substitutional S at the Rh site of the Σ5 (310)[001] symmetric tilt grain boundary in CsCl-type RhAl, one Rh atom replaced by solute per 0.84 nm² of GB, 1.4 Å from the boundary plane by r2SCAN (remark: not checked against measurements; the solute relaxes over 1 Å off that site) => segregation energy from a substitutional site in bulk RhAl (negative if bound) -1.92 eV